Computed values

When undoped WS2 (2H, P63/mmc) is measured, the band gap is 1.4 eV (bulk, indirect). According to LDA, the neutral point defect S_i in 2H-WS2 (24-atom host supercell) (remark: doubtful: the cells may differ in a second way, such as a distortion that only some of them made, so their differences needn't come from the stated change) has a calculated largest eigenvalue gap in the neighborhood of the Fermi level of 0.805 eV and a calculated ε(lowest unoccupied) − ε(highest occupied) of 0.805 eV.

According to r²SCAN, a neutral C vacancy (next to 6 Hf) in Hf3Zr2C4N (R-3m) (30-atom cell, from the pure elements) has a defect formation enthalpy ΔHf of 1.7 eV.

According to r²SCAN, HfGeO4 (#125) (remark: doubtful: two programs disagree under PBEsol) has a harmonic average of the effective mass of holes over crystal directions of 2.047 m_0.

At the r²SCAN level, the (001) surface plane of Y2FeC2 (#12) (film 11.3 angstroms in thickness) (remark: doubtful) shows a spin polarisation of the electronic states near the Fermi level of 4.60 %.